{"compound": "α-Al2O3", "space_group": "#167", "system": "oxygen–lanthanum complex (O_i–La_Al), q = -1, S = 1/2, approximately C1 symmetry", "method": "r²SCAN on HSE06 geometries", "remark": "this charge is never the stable one", "combined contribution of all aluminum atoms to the net spin magnetisation [electrons]": -0.02, "combined contribution of all lanthanum atoms to the net spin magnetisation [electrons]": 0.01, "combined contribution of all oxygen atoms to the net spin magnetisation [electrons]": 1.01}